Computed values

When TiCl4 on hydroxylated m-ZrO2 (-111) with 2.3 on-top OH, 2.3 bridging OH and 2.3 co-adsorbed H2O molecules per nm² (coverage 0.75 × 10¹⁴ cm⁻², molecular state) is calculated with r²SCAN+rVV10 (remark: partly dissociated, with a bond stretched by over 18%; a bond of the surface opens), the shortest bond from adsorbate Cl to surface Zr is 2.65 Å, the shortest bond from adsorbate Ti to surface O is 1.87 Å, the smallest H-acceptor separation among surface-donated O-H···Cl hydrogen bonds is 2.07 Å and the largest change in titanium-chlorine bond length on adsorption is 0.534 Å. When hydrolysis of SiF3–OSi(OH)2F (a cluster mimicking SiO2) at the Si–O bond promoted by H3PO4(aq) (with 3 extra explicit water molecules and 1 M etchant, via an associative route) is calculated with ωB97M-V/SMD//B3LYP-D4 (remark: this method missed its lab check; the change with temperature is unreliable; rough, as its top isn't a saddle), the Gibbs free energy of activation ΔG‡ at 80 °C for the greatest climb from the reactants or any previously reached minimum is 50.8 kJ/mol, the log₁₀(k_TST/s⁻¹) per bond (80 °C, [etchant] = 1 M) is 5.4, the Gibbs free energy of activation ΔG‡ at 160 °C for the greatest climb from the reactants or any previously reached minimum is 68.5 kJ/mol and the log₁₀(k_TST/s⁻¹) per bond (160 °C, [etchant] = 1 M) is 4.7. When the (3 -1 1) surface of RuAl (Pm-3m) (unreconstructed, vicinal to Al-ended (100), second lowest-energy edge termination in PBEsol at midway chemical potentials, whose least coordinated atom is Al with 4 neighbours, with 1 more Al atom per period than the crystal and its terraces would have) is calculated with GGA-PBEsol (remark: not checked against measurements), the surface energy (chemical potentials midway between the pure elements' limits) is 2.3 J/m². When Y,Si-codoped polar orthorhombic (Pca2_1) HfO2 with Y on 6.25% and Si on 3.12% of the cation sites and compensating vacancies on 1.56% of the O sites (zero stress, single Hf29Y2SiO63 SQS, homogeneous polarization switching via the tetragonal phase) is calculated with GGA-PBEsol (remark: the same calculation in r2SCAN+rVV10 missed its lab check; real films switch at far lower fields), the E_c (intrinsic, max. path slope, forward) is 11.1 MV/cm and the intrinsic coercive field from the maximum slope of the switching path, backward is 8.2 MV/cm.